DFT results

compound, symmetry, experiment, theory, remark, result
Cr₄InSe₈, F4̄3m, -, r2SCAN meta-GGA, -, average partial charge on indium by Bader partitioning 1.15 e; average partial charge on chromium by Bader partitioning 1.25 e; average partial charge on selenium by Bader partitioning -0.77 e
Ba₃Br₂CaP₂, Cm, -, r²SCAN+rVV10, -, electron effective mass 0.49 m0
CrSn2V3(PO4)6, P1, -, HSE06 hybrid DFT, -, magnitude of the largest Cr magnetic moment within atomic spheres 2.41 μB; magnitude of the largest V magnetic moment within atomic spheres 1.54 μB
Cl₄Cs₂I₂Ir, I4/mmm, -, HSE06 hybrid DFT, -, magnitude of the largest Ir magnetic moment within atomic spheres 0.45 μB; magnitude of the largest I magnetic moment within atomic spheres 0.10 μB
Cl₃NNp₂, C2/m, -, r²SCAN shifted to the HSE06 gap, -, calculated absorption threshold measured from the band-gap energy 0.29 eV; threshold energy for direct absorption of 10 per micrometer 2.03 eV; direct optical absorption coefficient α at λ = 589 nm 13 per μm; photovoltaic efficiency limit of a 0.5 μm film from direct optical transitions 22.8 %
B₄NbTa₂W, Amm2, -, r2SCAN meta-GGA, -, magnitude of the Nb quadrupole coupling constant 21.8 MHz; maximum niobium nuclear quadrupole resonance (NQR) frequency 3.53 MHz; principal component of the electric field gradient at the tungsten site 10.8 ×10²¹ V/m²; quadrupole asymmetry parameter for tungsten 0.25
K2LiMnO4, C2/m, -, r²SCAN+U, -, E_form -1.9 eV per atom
Se₄TaW, P6̄m2, -, r²SCAN+rVV10, -, small-sphere absorption in water over the 400–700 nm range 4.7 μm²/μm³; small-sphere absorption in water over the 700–1350 nm range 1.9 μm²/μm³
CHf₂Zn₂, R3̄m, -, r2SCAN meta-GGA, -, magnitude of the Zn quadrupole coupling constant 14.7 MHz; maximum zinc nuclear quadrupole resonance (NQR) frequency 4.40 MHz; principal component of the electric field gradient at the carbon site 0.38 ×10²¹ V/m²; quadrupole asymmetry parameter for carbon 0.00
CuNd₂O₁₄S₂Te₂, P1̄, -, r²SCAN+U, -, principal component of the electric field gradient at the copper site -18.2 ×10²¹ V/m²; quadrupole asymmetry parameter for copper 0.27; magnitude of the Cu quadrupole coupling constant 96.6 MHz; maximum copper nuclear quadrupole resonance (NQR) frequency 48.9 MHz; principal component of the electric field gradient at the tellurium site -49.0 ×10²¹ V/m²; quadrupole asymmetry parameter for tellurium 0.18
SrI2·6H2O, P321, formation enthalpy = -2397 kJ/mol for SrI2(H2O)6 (trigonal), r²SCAN+rVV10, -, E_form -1.2 eV per atom
La2Pd4Al3Si, P-4m2, -, r2SCAN meta-GGA, -, E_form -0.9 eV per atom
Pt₆Sc₅Ti, Immm, -, r2SCAN meta-GGA, -, density of states at the Fermi energy 0.70 per eV per atom
S₃Se₂Sr₆Te, C2/m, -, r²SCAN+rVV10, -, pressure derivative of the band gap -56.1 meV/GPa; calculated bandgap volume deformation potential αV 2.68 eV; calculated rate of change of the minimum vertical gap with the natural logarithm of volume 2.56 eV; modulus of hydrostatic compression 47.8 GPa
TlGaSb2O8, Cmmm, -, r2SCAN meta-GGA, -, O 2p electron count per atom (filled states) 5.0; DOS-weighted average of E − E_VBM over occupied O 2p states -2.62 eV
AgLaMg, P6̄2m, -, r2SCAN meta-GGA, "metallic, and in good metals electrons carry most of the heat", electronic thermal conductivity from the Wiedemann–Franz law at 300 K 8.8 W m-1 K-1; ratio of bulk modulus to shear modulus 3.73; compressional wave velocity 3.45 km s⁻¹; transverse sound velocity 1.53 km s⁻¹; average sound velocity 1.73 km s⁻¹; ΘD 173 K; theoretical minimum κL 0.41 W m-1 K-1